Simulation summary

Ir5In (space group P-62m)
functional: r2SCAN meta-GGA
phonon-limited resistivity at 300 K: 31.7 μΩ cm

BiFeV (space group P6$_3$/mmc)
functional: HSE06 hybrid DFT
remark: doubtful: the cell isn't fully relaxed
net moment: 1.99 μB/atom